First-principles data

We ran PBE+D3(BJ) on Ta$_2$Nb$_2$Se$_5$Te$_3$ (P3m1, no. 156) (remark: doubtful) and found that its N(E) within ~0.4 eV of E$_F$ is 0.779 states/eV per atom.